Ti₂NiPdCu₂Al₂ (space group #115)
functional: DFT (r2SCAN)
aluminum electric field gradient (V_zz): 0.15 ×10²¹ V/m²
asymmetry parameter η of the Al EFG tensor: 0.29
Al quadrupolar coupling constant C_Q (absolute value): 0.522 MHz
max. NQR freq. (Al): 0.154 MHz

LaCeO₂I₂ (space group #99)
functional: r²SCAN+rVV10
fully spin-polarised energy range at the top of the valence band: 2.33 eV
spin splitting between the conduction band edges: 0.57 eV

Zn2Ga6Al3 (space group R-3m)
functional: DFT (r2SCAN)
ρλ along the worst axis: 11.1 ×10⁻¹⁶ Ω m²

iridarsenite (IrAs2) (space group P21/c)
functional: DFT (r2SCAN)
m*_DOS (electrons): 1.3 m0
CB effective density of states at room temperature: 3.8e+19 cm⁻³
splitting between the lowest and second-lowest conduction bands: 0.88 eV
hole mass: 0.39 m0
effective hole mass for density of states calculations: 1.0 m0
effective density of states in the valence band at room temperature: 2.6e+19 cm⁻³

Ca₅Pd (space group #51)
functional: DFT (r2SCAN)
Im ε_inter at ħω = 3 eV: 2.7
Im ε_inter at ħω = 5 eV: 2.7

K2PbBr4 (space group Cmmm)
functional: r²SCAN + SOC
bandgap (r2SCAN, SOC included): 3.13 eV

ScV2O6 (space group Cm)
functional: r²SCAN+U
elastic modulus c44: 60.1 GPa
elastic modulus c55: 48.6 GPa
elastic modulus c66: 27.1 GPa
elastic modulus c15: -35.2 GPa
elastic modulus c25: 7.4 GPa
elastic modulus c35: -41.9 GPa

SrPd₃Be₂ (space group #191)
functional: DFT (r2SCAN)
average QTAIM atomic volume of Sr: 17.4 Å³
average QTAIM atomic volume of Pd: 23.4 Å³
average QTAIM atomic volume of Be: 3.2 Å³

K₃PbCu₂F₉ (space group #164)
functional: DFT (r2SCAN)
magnetic moment: 0.13 μB/atom

SrPt₂Zn₃ (space group #191)
functional: DFT (r2SCAN)
DOS at E_F: 0.33 per eV per atom

TiNb₆Mo₂ (space group #12)
functional: DFT (r2SCAN)
Mo quadrupolar coupling constant C_Q (absolute value): 0.791 MHz
max. NQR freq. (Mo): 0.228 MHz

C₉H₁₄Cl₆N₂O₄ (space group #4)
functional: r²SCAN+rVV10
hull distance: 232 meV/atom
energy of cohesion: 4.18 eV per atom
density: 1.77 g cm⁻³

Ba₆UO₈ (space group #225)
functional: r²SCAN+U
absorption cross section per particle volume (C_abs/V) for a small sphere immersed in water, 400 to 700 nm: 3.9 μm²/μm³
absorption cross section per particle volume (C_abs/V) for a small sphere immersed in water, 700 to 1350 nm: 6.1 μm²/μm³

Y4Ru3Ga (space group P4/mmm)
functional: DFT (r2SCAN)
absorption cross section per particle volume (C_abs/V) for a small sphere immersed in water, 400 to 700 nm: 18 μm²/μm³
absorption cross section per particle volume (C_abs/V) for a small sphere immersed in water, 700 to 1350 nm: 6.4 μm²/μm³

Ca₃Rh₂Cu (space group #123)
functional: DFT (r2SCAN)
⟨q_Bader⟩(Ca): 1.27 e
⟨q_Bader⟩(Rh): -1.41 e
⟨q_Bader⟩(Cu): -0.98 e

yttrium(III) oxide (Y₂O₃) (space group #11)
functional: DFT (r2SCAN)
effective hole mass 7° away from the [101̄] direction: 0.72 m0
hole mass along the b-axis: 3.1 m0
effective hole mass 8° away from the [101] direction: 4.5 m0

SrZnSb₂ (space group #139)
functional: r²SCAN+rVV10
Im ε_inter at ħω = 0.5 eV: 17
Im ε_inter at ħω = 0.75 eV: 11
Im ε_inter at ħω = 1 eV: 9.9
Im ε_inter at ħω = 1.25 eV: 4.2
Im ε_inter at ħω = 1.5 eV: 3.1
Im ε_inter at ħω = 2 eV: 4.0

TiPdP (space group #189)
functional: DFT (r2SCAN)
Ti-3d N(E_F) per eV per Ti atom: 1.12
Pd-4d N(E_F) per eV per Pd atom: 0.14
P-3p N(E_F) per eV per P atom: 0.057

NiPdTe (space group Pnma)
functional: DFT (r2SCAN)
Pd quadrupolar coupling constant C_Q (absolute value): 33.6 MHz
max. NQR freq. (Pd): 9.72 MHz
tellurium electric field gradient (V_zz): -4.84 ×10²¹ V/m²
asymmetry parameter η of the Te EFG tensor: 0.85

Sr2AgF8 (space group Immm)
functional: DFT (r2SCAN)
max. atomic-sphere spin moment m_s: 0.46 μ_B

ordered Sn₀.₂₅Ge₀.₇₅S (space group #6)
functional: r²SCAN+rVV10
pressure derivative of the band gap: -61.6 meV/GPa
calculated dE_g/d ln V: 1.70 eV
calculated V(∂E_g^dir/∂V): 0.99 eV
bulk modulus under hydrostatic loading: 27.7 GPa

MnRuSi2 (space group Pmma)
functional: DFT (r2SCAN)
unscreened intraband plasma energy: 5.26 eV
minimum principal-axis bare plasma energy ħω_p,min: 4.19 eV
energy of the lowest plasmon mode: 23.85 eV
solar absorptance α_s (opaque): 46 %
T_vis of a 10 nm film: 29 %
spectral width of the indefinite-permittivity range: 0.00 eV

YCoCuGe₂ (space group #119)
functional: DFT (r2SCAN)
Im ε_inter at ħω = 0.5 eV: 21
Im ε_inter at ħω = 0.75 eV: 29
Im ε_inter at ħω = 1 eV: 26
Im ε_inter at ħω = 1.25 eV: 22
Im ε_inter at ħω = 1.5 eV: 20
Im ε_inter at ħω = 2 eV: 17

Ag₂Zn (space group #12)
functional: DFT (r2SCAN)
bulk modulus B: 104 GPa